PBEsol predicts that W5Ge3 (#193) (-0.5% biaxial strain in the (10-10) plane) has an average DOS within approximately ±0.4 eV of the Fermi level of 0.688 states/eV per atom, an E(ε) − E(0) of 0.925 meV per atom and a mean in-plane stress σ_∥ (positive = tensile) of -1.960 GPa.